Calculated properties

- monoclinic Rb2CaThO4 (space group P2/m): DFT (r2SCAN) electron band mass 0.67 m0
- orthorhombic YGaAl2N4 (space group Pmm2): optB88-vdW electron band mass 0.56 m0
- monoclinic ScBi2SbSe2Te4 (space group Pm): mBJ electron band mass 0.32 m0
- monoclinic Y4AlGaN6 (space group C2/m): DFT-PBEsol electron band mass 0.31 m0